Computed values

Sc5N4 in R-3m, rhombohedral, V(Sc)^{0} defect (site 1 of 3), supercell size: 36 atoms, chemical potential limit: N-rich by r2SCAN+D3(BJ) → formation energy E_f 2.53 eV
Ca3YPt4 in I4/mmm, tetragonal, V(Ca)^{0} defect (8-fold site), relative to the pure elements, supercell of 32 atoms by DFT (PBEsol) (remark: doubtful) → formation energy E_f 3.30 eV
Ca2Mg2CuP3 in P63/mmc, hexagonal, P(Cu)^{0} defect, relative to the pure elements, supercell of 48 atoms by r2SCAN meta-GGA → formation energy E_f 1.37 eV
NbOBr3 in P-421m, tetragonal, V(Br)^{0} defect (1-fold site), relative to the pure elements, supercell of 40 atoms by r2SCAN+rVV10 (remark: doubtful: it includes the strain energy of another functional's geometry) → formation energy E_f 2.33 eV
YAgS2 in C2/m, monoclinic, V(Ag)^{0} defect, relative to the pure elements, supercell of 32 atoms by TM (remark: doubtful: it includes the strain energy of another functional's geometry) → formation energy E_f 0.94 eV
Bi4V2O11 in P-1, neutral O vacancy (site 4 of 6), 34-atom cell, from the pure elements by HSE06 hybrid DFT → formation energy E_f 5.10 eV
LaIr2GeSi in I4mm, tetragonal, V(Ge)^{0} defect, relative to the pure elements, supercell of 25 atoms by DFT (PBEsol) → formation energy E_f 2.98 eV
Ca2Ir2Al3 in C2/m, monoclinic, V(Ca)^{0} defect, relative to the pure elements, supercell of 28 atoms by DFT (PBEsol) → formation energy E_f 3.01 eV